Formula	Case	Theory	Remark	Ea from the adsorbed state [eV]	Transition-state level, with the zero of energy at the separated reactants [eV]
amorphous SiO2 with 4.1 Si-CH3 per nm²	reaction MoCl5 → MoCl4* + Cl* (opening one of the surface's Si-O bonds), 1.45 nm² cell	rev-vdW-DF2//r2SCAN+rVV10	r2SCAN+rVV10 missed its lab check on barriers; may include the release of crowding strain; one patch of a glass that a learned potential made; the slab may have a lower form	1.79	1.32